First-principles data

bimolecular gas-phase exchange Al(CH3)2Cl + SiCl4 → Al(CH3)Cl2 + SiCl3CH3 by transition-state theory with Eckart tunneling on ωB97M-V//ωB97X-D3(BJ) (remark: not checked against measurements) → log10 of the reaction probability per collision (100 °C, high-pressure limit) -18.8, log10 of the reaction probability per collision (200 °C, high-pressure limit) -16.2, log10 of the reaction probability per collision (300 °C, high-pressure limit) -14.4, log10 of the reaction probability per collision (400 °C, high-pressure limit) -13.1
clean NiAl(110) surface, reaction Hf(NMe2)4 → C8H23HfN4* + H* (by C-H scission; Hf(NMe2)4 = tetrakis(dimethylamido)hafnium) at a full inhibitor layer of aniline (bound by aniline → C6H6N* + ½ H2; 4.3 per nm²), less one molecule per cell,, 0.92 nm² surface unit cell, gas-phase pressure of 10 Pa by transition-state theory on optB88-vdW//r2SCAN+rVV10 (remark: not checked against measurements; with estimated vibrations) → log10 of the reaction probability per collision (250 °C) -14.5
amorphous HfO2 with 6.7 OH per nm², reaction Mo(C6H6)2 → Mo(C6H6)* + C6H6, 1.19 nm² cell, gas at 10 Pa by transition-state theory on HSE06-D3(BJ)//r2SCAN+rVV10 (remark: r2SCAN+rVV10 missed its lab check on sticking probabilities; a lower path may exist; a structure isn't fully relaxed; one patch of a glass that a learned potential made; the saddle covers only part of the step; the saddle may be that of another motion) → log10 of the reaction probability per collision (250 °C) -9.0
the gas-phase oxidative addition IrCl(CO)3 + H2O → IrH(OH)Cl(CO)3 by transition-state theory with Eckart tunneling on ωB97M-V//ωB97X-D3(BJ) (remark: this method missed its lab check on rates; may be far slower at low pressure) → log10 of the reaction probability per collision (100 °C, high-pressure limit) -29.5, log10 of the reaction probability per collision (200 °C, high-pressure limit) -24.2, log10 of the reaction probability per collision (300 °C, high-pressure limit) -20.8, log10 of the reaction probability per collision (400 °C, high-pressure limit) -18.3
clean TiN(100) surface, reaction MoOF4 → MoOF3* + F* at a full inhibitor layer of acetylacetone (enol) (bound by Hacac → C5H7O2* + ½ H2; 3.4 per nm²), less one molecule per cell,, 1.78 nm² surface unit cell, gas-phase pressure of 10 Pa by transition-state theory on rev-vdW-DF2//r2SCAN+rVV10 (remark: not checked against measurements; its electronic state is in doubt; with estimated vibrations) → log10 of the reaction probability per collision (400 °C) 0.0
reaction of Ti(CH3)Cl3 with Si2H6 to form Ti(SiH3)(CH3)Cl2 and SiH3Cl in the gas phase by transition-state theory with Eckart tunneling on ωB97M-V//ωB97X-D3(BJ) (remark: not checked against measurements) → log10 of the reaction probability per collision (100 °C, high-pressure limit) -29.6, log10 of the reaction probability per collision (200 °C, high-pressure limit) -24.6, log10 of the reaction probability per collision (300 °C, high-pressure limit) -21.3, log10 of the reaction probability per collision (400 °C, high-pressure limit) -18.9
the gas-phase oxidative addition RhH(CO)3 + HCl → RhH2Cl(CO)3 by transition-state theory with Eckart tunneling on ωB97M-V//ωB97X-D3(BJ) (remark: this method missed its lab check on rates; may be far slower at low pressure) → log10 of the reaction probability per collision (100 °C, high-pressure limit) -10.5, log10 of the reaction probability per collision (200 °C, high-pressure limit) -9.1, log10 of the reaction probability per collision (300 °C, high-pressure limit) -8.2, log10 of the reaction probability per collision (400 °C, high-pressure limit) -7.5
bare Mo(110) slab, reaction GaCl3 → Ga* + Cl* + Cl* + Cl* (in which further bonds part too), 1.12 nm² surface unit cell, gas-phase pressure of 10 Pa by transition-state theory on rev-vdW-DF2//r2SCAN+rVV10 (remark: this method missed its lab check on sticking probabilities; a lower, reacted state exists; an upper limit; no saddle was found) → log10 of the reaction probability per collision (250 °C) 0.0
hydroxylated m-ZrO2(-111) with 4.5 bridging OH/nm², reaction O-H* + MoCl5 → O-MoCl4* + HCl at a full inhibitor layer of acetylacetone (enol) (bound by Hacac + OH* → C5H7O2* + H2O; 3.0 per nm²), 1.33 nm² surface unit cell, gas-phase pressure of 10 Pa by transition-state theory on HSE06-D3(BJ)//r2SCAN+rVV10 (remark: not checked against measurements; an unconfirmed saddle; with estimated vibrations) → log10 of the reaction probability per collision (400 °C) -12.9
gas-phase insertion Pt(MeCp)(CH3)3 + SiCl2 → Pt(SiCl2CH3)(MeCp)(CH3)2 by transition-state theory with Eckart tunneling on ωB97M-V//ωB97X-D3(BJ) (remark: this method missed its lab check on rates; may be far slower at low pressure) → log10 of the reaction probability per collision (100 °C, high-pressure limit) -21.7, log10 of the reaction probability per collision (200 °C, high-pressure limit) -18.6, log10 of the reaction probability per collision (300 °C, high-pressure limit) -16.5, log10 of the reaction probability per collision (400 °C, high-pressure limit) -15.0
bare Ru(0001), reaction Hf(NO3)4 → HfN4O12* (with its ring open) at a full inhibitor layer of (dimethylamino)trimethylsilane (bound by SiMe3(NMe2) → SiC5H14N* + ½ H2; 1.9 per nm²), less one molecule per cell,, 1.57 nm² cell, gas at 10 Pa by transition-state theory on optB88-vdW//r2SCAN+rVV10 (remark: not checked against measurements; an upper limit; with estimated vibrations) → log10 of the reaction probability per collision (250 °C) 0.0
gas-phase abstraction Cu(acac)2 + H → Cu(CH3C(O)CHC(CH2)O)(acac) + H2, acac: acetylacetonate by transition-state theory with Eckart tunneling on ωB97M-V//ωB97X-D3(BJ) (remark: not checked against measurements) → log10 of the reaction probability per collision (100 °C, high-pressure limit) -5.7, log10 of the reaction probability per collision (200 °C, high-pressure limit) -5.0, log10 of the reaction probability per collision (300 °C, high-pressure limit) -4.4, log10 of the reaction probability per collision (400 °C, high-pressure limit) -4.0
gas-phase protolysis Ru(EtCp)2 + HI → Ru(EtCp)I + EtCpH, EtCpH: 1-ethylcyclopentadiene by transition-state theory with Eckart tunneling on ωB97M-V//ωB97X-D3(BJ) (remark: this method missed its lab check on rates) → log10 of the reaction probability per collision (100 °C, high-pressure limit) -20.4, log10 of the reaction probability per collision (200 °C, high-pressure limit) -16.3, log10 of the reaction probability per collision (300 °C, high-pressure limit) -14.2, log10 of the reaction probability per collision (400 °C, high-pressure limit) -12.7
gas-phase oxidative addition Rh(C2H4)Cp + H2 → RhH2(C2H4)Cp by transition-state theory with Eckart tunneling on ωB97M-V//ωB97X-D3(BJ) (remark: this method missed its lab check on rates; in ωB97M-V at 300 °C it's limited by collisions, so only an upper bound; overstated, as the saddle lies below the reactants; may be far slower at low pressure) → log10 of the reaction probability per collision (100 °C, high-pressure limit) 0.0, log10 of the reaction probability per collision (200 °C, high-pressure limit) 0.0, log10 of the reaction probability per collision (300 °C, high-pressure limit) 0.0, log10 of the reaction probability per collision (400 °C, high-pressure limit) 0.0
disordered RuO2 on Ru(0001) with an OH density of 3.8 nm⁻² (ruthenium native-oxide model), reaction OH* + AcOH → OAc* + H2O (AcOH = acetic acid), 1.57 nm² surface unit cell, gas-phase pressure of 10 Pa by transition-state theory on optB88-vdW//r2SCAN+rVV10 (remark: r2SCAN+rVV10 missed its lab check on sticking probabilities; an upper limit; its electronic state is in doubt; no saddle was found; one patch of a glass that a learned potential made; the path is probably at a poor site) → log10 of the reaction probability per collision (250 °C) 0.0
homogeneous gas reaction Nb(CH3)3Cl2 + H → Nb(CH3)3Cl + HCl (abstraction by H) by transition-state theory with Eckart tunneling on ωB97M-V//ωB97X-D3(BJ) (remark: not checked against measurements) → log10 of the reaction probability per collision (100 °C, high-pressure limit) -5.6, log10 of the reaction probability per collision (200 °C, high-pressure limit) -4.8, log10 of the reaction probability per collision (300 °C, high-pressure limit) -4.3, log10 of the reaction probability per collision (400 °C, high-pressure limit) -3.8
bare W(110) slab, reaction MoO2Cl2 → MoOCl2* + O* at a full inhibitor layer of butanethiol (bound by BuSH → C4H9* + S* + ½ H2; 2.7 per nm²), 1.48 nm² surface unit cell, gas-phase pressure of 10 Pa by transition-state theory on optB88-vdW//r2SCAN+rVV10 (remark: not checked against measurements; from a constrained structure, not a true saddle; the inhibitors move aside, over an unknown barrier; with estimated vibrations) → log10 of the reaction probability per collision (400 °C) 0.0
amorphous WO3 with 4.1 OH per nm² (a model of tungsten's native oxide), reaction O-H* + Hf(MeCp)2Me(OMe) → O-Hf(MeCp)2Me* + MeOH (Hf(MeCp)2Me(OMe) = methoxo(methyl)bis(methylcyclopentadienyl)hafnium), 1.46 nm² cell, gas at 10 Pa by transition-state theory on r2SCAN+rVV10 (remark: this method missed its lab check on sticking probabilities; an upper limit; no saddle was found; one patch of a glass that a learned potential made) → log10 of the reaction probability per collision (250 °C) 0.0
gas-phase reaction Al(CH3CH(CH3)O)(CH3)2 + cyclo[CH2SiH2CH2SiH2] → Al(CH2SiH2CH2SiH2CH3)(CH3CH(CH3)O)(CH3), second reactant: a molecular model of a carbosilane ring of two Si; surface modeled: a low-k organosilicate by transition-state theory with Eckart tunneling on ωB97M-V//ωB97X-D3(BJ) (remark: not checked against measurements; another of the model's groups binds in the highest saddle, which may lie too low) → log10 of the reaction probability per collision (100 °C, high-pressure limit) -20.7, log10 of the reaction probability per collision (200 °C, high-pressure limit) -17.8, log10 of the reaction probability per collision (300 °C, high-pressure limit) -16.0, log10 of the reaction probability per collision (400 °C, high-pressure limit) -14.6
gas-phase reaction Ru(C2H5)Cp(CO)2 + SiCl(OSiH3)3 → RuCpCl(CO)2 + Si(OSiH3)3(CH2CH3), second reactant: a molecular model of a chloride; surface modeled: silica by transition-state theory with Eckart tunneling on ωB97M-V//ωB97X-D3(BJ) (remark: not checked against measurements) → log10 of the reaction probability per collision (100 °C, high-pressure limit) -31.8, log10 of the reaction probability per collision (200 °C, high-pressure limit) -26.8, log10 of the reaction probability per collision (300 °C, high-pressure limit) -23.6, log10 of the reaction probability per collision (400 °C, high-pressure limit) -21.3
homogeneous gas reaction MoF6 + H → MoF5 + HF (abstraction by H) by transition-state theory with Eckart tunneling on ωB97M-V//ωB97X-D3(BJ) (remark: not checked against measurements) → log10 of the reaction probability per collision (100 °C, high-pressure limit) -5.6, log10 of the reaction probability per collision (200 °C, high-pressure limit) -4.7, log10 of the reaction probability per collision (300 °C, high-pressure limit) -4.1, log10 of the reaction probability per collision (400 °C, high-pressure limit) -3.6
gas-phase reaction H2O + cyclo[NHSiH2NHSiH2] → NH2SiH2NHSiH2OH, second reactant: a molecular model of a silazane ring of two Si; surface modeled: silicon nitride by transition-state theory with Eckart tunneling on ωB97M-V//ωB97X-D3(BJ) (remark: not checked against measurements; a structure keeps a stray imaginary mode) → log10 of the reaction probability per collision (100 °C, high-pressure limit) -12.2, log10 of the reaction probability per collision (200 °C, high-pressure limit) -10.6, log10 of the reaction probability per collision (300 °C, high-pressure limit) -9.5, log10 of the reaction probability per collision (400 °C, high-pressure limit) -8.7
gas-phase reaction SiHCl3 + CH3CH(CH3)OH → SiHCl2OCH(CH3)2 + HCl by transition-state theory with Eckart tunneling on ωB97M-V//ωB97X-D3(BJ) (remark: this method missed its lab check on rates) → log10 of the reaction probability per collision (100 °C, high-pressure limit) -11.6, log10 of the reaction probability per collision (200 °C, high-pressure limit) -10.5, log10 of the reaction probability per collision (300 °C, high-pressure limit) -9.8, log10 of the reaction probability per collision (400 °C, high-pressure limit) -9.2
gas-phase oxygen transfer CoCp(CO) + N2O → CoOCp(CO) + N2 by transition-state theory with Eckart tunneling on ωB97M-V//ωB97X-D3(BJ) (remark: this method missed its lab check on rates; part of the path wasn't followed, so the barrier may be higher) → log10 of the reaction probability per collision (100 °C, high-pressure limit) -16.5, log10 of the reaction probability per collision (200 °C, high-pressure limit) -13.9, log10 of the reaction probability per collision (300 °C, high-pressure limit) -12.3, log10 of the reaction probability per collision (400 °C, high-pressure limit) -11.1